Computed values

Q: What does linear response in PBEsol give for Zn2ZrSc [Fm-3m]?
A: The λe-ph is 0.44.

Q: What does HSE06, of the electrons alone, at long wavelengths give for CsIO3 [R3m]?
A: The double refraction is 0.104 and the index of refraction (n) is 1.707.

Q: What does r2SCAN+rVV10 give for SrBaNH [R3m]?
A: The pressure derivative of the average refractive index (dn/dP) is 23.76 10⁻³ per GPa, the maximum stress-optic coefficient is 41.78 per TPa, the maximum M2 (longitudinal acoustic mode) is 40.16 10⁻¹⁵ s³/kg and the highest value of the Brillouin figure n⁷p²/(ρv) is 2253 10⁻⁹ m² s/kg.

Task: estimate the r2SCAN+rVV10 result for GaNaSeS [Fmmm].
Answer: min. optical phonon freq. 44 cm^-1, highest Γ-point phonon frequency including LO–TO splitting 376 cm^-1 and ν(Na) for oscillation in unison with its own images 124 cm^-1